Simulation summary

## Cd16Be7SnO24 (space group Pm, no. 6)
r²SCANh results
ΔHf: -1.7 eV atom⁻¹

## Pd5Si (space group C2/m, no. 12)
DFT-r2SCAN results
ΔHf: -0.4 eV atom⁻¹